Computed values

1. ordered Sn₀.₁₂₅Ge₀.₈₇₅ (P4̄m2, #115), neutral vacancy on the germanium sublattice (site 4 of 4), 32-atom supercell, Sn-rich conditions: r²SCAN ΔEf 2.83 eV
2. Sn₂Ta (101) surface (I4/mcm, #140), 10.8 Å thick layer: HSE (remark: doubtful: it includes the strain energy of another functional's geometry) surface energy per unit area 1.13 J m⁻²
3. PtBa₄P (001) surface (C2/c, #15), 6.3 Å thick layer: r²SCAN+SOC calculated energy gap 0.00 eV
4. Ir₄In₂CaGe₄, thin (001)-oriented layer, about 13 Å thick, orientation given in the ordered crystal's axes, with silicon in place of the outermost germanium: GGA-PBEsol near-Fermi-level density of states (DOS, window half-width ≈ 0.2 eV) 0.472 states/eV per atom